Simulation summary

We ran PBEsol+SOC on Mg$_2$MnHgTe$_4$ (P3m1, trigonal) (remark: not the ground state) and found that its net magnetic moment μ is 0.62 Bohr magnetons per atom.
We ran optB88-vdW on L10 PtMn (+0.75% biaxial strain parallel to (110)) and found that its net magnetic moment μ is 0.00 Bohr magnetons per atom.
When Au$_2$CrO$_2$ (P$\bar{3}$m1, trigonal) (+1% (0001) biaxial strain, out-of-plane dimension fixed) is calculated with r2SCAN+rVV10 (remark: doubtful: the k-mesh, or the interpolation on it, may be too coarse), the net magnetic moment μ is 0.54 Bohr magnetons per atom.
When Cs2VI3F (Immm) is calculated with AM05, the net magnetic moment μ is 0.43 Bohr magnetons per atom.